{"formula": "HZO", "sg": "Pc, no. 7", "case": "Mg–Y complex (Mg_{Hf}–Y_{Zr}), polar orthorhombic phase, Hf and Zr in alternate (001) planes, charge -1, atom: Y with 8 O at 2.21 to 3.04 Å, part of the defect", "xc": "HSE06 ΔSCF on r2SCAN geometries", "remark": "such values missed their lab check, which had only other elements", "Y 3d XPS chemical shift vs. Y on the Hf site (q = -1) [eV]": 0.43}
{"formula": "alpha-quartz GeO2", "sg": "P3121", "case": "P on Ge's site next to Y on Ge's site, charge 0, atom: Y with 4 O at 2.08 to 2.20 Å, part of the defect", "xc": "PBEsol ΔSCF on r2SCAN geometries", "remark": "such values missed their lab check, which had only other elements", "Y 3d XPS chemical shift vs. Y on the Ge site (q = -1) [eV]": 0.93}